r2SCAN with HSE06 band edges + a polaron self-interaction correction run on Si2CN4 (silicon carbodiimide nitride) (space group Aea2), Ta interstitial (Ta_i) (remark: a lower state may be missing) finished: zero phonon line (electron capture at charge 0) = 2.76 eV, relaxation energy (electron capture at charge 0) = 0.81 eV, mean phonon energy (electron capture at charge 0) = 97 meV, lower bound on the Huang Rhys factor (electron capture at charge 0) = 8.3, classical barrier to nonradiative capture (electron capture at charge 0) = 1.17 eV, emission width at 300 K (electron capture at charge 0) = 0.68 eV
r2SCAN with HSE06 band edges run on MgZnO2 (space group Pmc21), N substituting for O (N_O), ordered alloy, 2a site coordinated by 2 Mg and 2 Zn at an average distance of 1.98 Å (remark: this method missed its lab check on levels) finished: zero phonon line (hole capture at charge -1) = 2.42 eV, relaxation energy (hole capture at charge -1) = 0.73 eV, mean phonon energy (hole capture at charge -1) = 56 meV, lower bound on the Huang Rhys factor (hole capture at charge -1) = 13.0, classical barrier to nonradiative capture (hole capture at charge -1) = 0.98 eV, emission width at 300 K (hole capture at charge -1) = 0.53 eV